Simulation summary

1. WZrNiN4 [P2/c, monoclinic]: DFT (r2SCAN) volume 12 Å³/atom
2. NbGaCoS4 [Pnnm, orthorhombic]: r2SCAN+rVV10 formation energy -0.9 eV/atom
3. Al2CuFe [P4/mmm, tetragonal]: DFT (r2SCAN) shear modulus 93 GPa, Young's modulus 228 GPa
4. W32Ti24C39 [R3m, rhombohedral]: DFT (r2SCAN) formation energy -0.6 eV/atom
5. Rh9Zr2Sc5Y4B16 [P6/mmm, hexagonal]: DFT-PBEsol shear modulus 115 GPa, Young's modulus 287 GPa
6. TaZrSc2N5 [Cmc21, orthorhombic]: DFT (r2SCAN) formation energy -1.8 eV/atom
7. TaCsS4 [Cm, monoclinic]: hybrid DFT (HSE06) computed band gap 2.1 eV
8. Ru3As2 [P-1]: r2SCAN+rVV10 formation energy -0.2 eV/atom